| compound | symmetry | case | method | isotropic part of the surface stress tensor (positive for tension) [N/m] |
|---|---|---|---|---|
| ScMnRh2 | P4/mmm | (111) surface, ending in ScMnRh2 over ScMnRh2 | r²SCAN | 1.5 |
| K2MnF6 | P63mc | (10-10) surface, ending in half a plane of K over F | r2SCAN+U | -0.3 |
| TlLuSe2 | R-3m | (0001) surface, ending in half a plane of Tl over Se | r2SCAN+rVV10 | 0.3 |
| (110) triclinic cobalt(II) metavanadate surface | - | O termination above half a plane of O, O, V and V₂O₂ | r2SCAN+U | 1.3 |
| (11-20) rhombohedral iridium(VI) oxide surface | R-3c, rhombohedral | 3 O termination above 2 Ir | r²SCAN | -1.7 |
| (001) triclinic C₇H₈CuIN₂O surface | P-1, triclinic | H termination above H (out of CH), half a plane of C, C (out of CH), 2 H, C and H | r2SCAN+rVV10 | 0.1 |
| (10-11) hexagonal Ga₃Ti₂Zr₃ surface | P6₃/mcm, hexagonal | half a plane of Zr termination above TiGa, ZrGa, TiGa and 2 Zr | r²SCAN | 1.0 |
| (10-10) hexagonal Mo₉Se₁₁ surface | P6₃/m, hexagonal | Se termination above 2 Se | r²SCAN | 0.0 |